DFT (PBEsol) predicts that the (331) face of WV [No. 227] has a work function of 4.5 eV.
r2SCAN+rVV10 gives the (100) face of L21 SnHfRu2 a work function of 3.6 eV.
DFT (r2SCAN) gives the (001) face of BeTa [No. 63] a work function of 4.1 eV.
DFT (r2SCAN) predicts that the (010) face of NbHfBC [No. 63] has a work function of 5.2 eV.
r2SCAN+rVV10 gives the (112) face of Cu2Te3 [No. 12] a work function of 5.0 eV.
DFT (r2SCAN) predicts that the (021) face of Al6Zr3Ge [No. 65] has a work function of 4.2 eV.
DFT (r2SCAN) predicts that the (110) face of TaYN2 [No. 62] has a work function of 3.1 eV.
r2SCAN+rVV10 predicts that the (112) face of Pt5NbSi [No. 123] has a work function of 5.3 eV.
DFT (r2SCAN) predicts that the (11-20) face of MoTaN2 [No. 156] has a work function of 4.6 eV.
DFT (r2SCAN) gives the (010) face of Lu2Ca3Ge5 [No. 57] a work function of 2.3 eV.
DFT (r2SCAN) gives the (100) face of AlRuFe2Sc2 [No. 63] a work function of 3.9 eV.
DFT (r2SCAN) gives the (001) face of AlAgTi [No. 10] a work function of 4.2 eV.
r2SCAN+rVV10 predicts that the (100) surface of AgAsSe [Pnma] has a work function of 4.7 eV.
DFT (r2SCAN) gives the (100) face of Al8Cu6PbCaO24 [No. 200] a work function of 5.7 eV.
DFT (r2SCAN) predicts that the (112) surface of Ti2Ru4AlSi [P4/mmm] has a work function of 4.5 eV.
DFT (r2SCAN) predicts that the (221) surface of TiNi2Pt [P4/mmm] (no spin) has a work function of 4.5 eV.